{"compound": "Ge2HfCl7F", "space_group": "Cm", "method": "r2SCAN+rVV10", "remark": "doubtful", "mean electron mass [electron masses]": 0.67}
{"compound": "ordered Pt3Te0.5Se3.5", "space_group": "Cm", "method": "HSE06", "remark": "doubtful: it includes the strain energy of another functional's geometry", "energy of formation [eV per atom]": -0.4}
{"compound": "PbSnS2", "space_group": "Amm2", "system": "+1% biaxial strain in the (001) plane", "method": "HSE06", "mean electron mass [electron masses]": 0.21}
{"compound": "KNiRhCl6", "space_group": "P-31c", "method": "LDA", "largest spin moment on one atom [μB]": 1.400}
{"compound": "CB4Cl6O", "space_group": "R3m", "system": "at 1.5 GPa", "method": "rVV10", "lowest optical phonon at the zone centre (negative if imaginary) [cm⁻¹]": 37.18}
{"compound": "La5CoSn", "space_group": "P4/mmm", "system": "-1.2% biaxial strain in the (001) plane", "method": "r2SCAN", "lattice constant a [Å]": 4.942, "lattice constant c [Å]": 8.373, "density [g/cm³]": 7.081, "mean distance to the nearest neighbour [Å]": 3.110, "shortest distance from Co to its first shell of neighbours [Å]": 2.956, "longest distance from Co to its first shell of neighbours [Å]": 2.956}
{"compound": "IF5", "space_group": "Cmc21", "system": "+2% biaxial strain in the (001) plane", "method": "HSE06+D3", "longest distance from F to its first shell of neighbours [Å]": 1.913, "strain normal to the (001) plane [%]": -1.130}
{"compound": "YC", "space_group": "Cmcm", "method": "PBEsol", "volume [Å³ per atom]": 16}
{"compound": "Pd2Si3", "space_group": "P63/mmc", "system": "on the lattice of Pd2Ge3", "method": "PET-OMAD-S (machine-learned potential)", "elastic constant C44 [GPa]": 23.06, "Poisson's ratio (Hill average)": 0.356, "longitudinal speed of sound in a polycrystal [km/s]": 4.710, "transverse speed of sound in a polycrystal [km/s]": 2.229, "elastic Debye temperature [K]": 289.2}
{"compound": "CoNi2Pd", "space_group": "P4/mmm", "system": "+2% biaxial strain in the (001) plane", "method": "BEEF-vdW", "volume [Å³ per atom]": 12}
{"compound": "KGaTe2", "space_group": "Cccm", "method": "WC", "mean electron mass [electron masses]": 0.81}
{"compound": "ordered InAs0.875Sb0.125", "space_group": "I-42m", "method": "PBEsol", "energy of formation [eV per atom]": -0.2}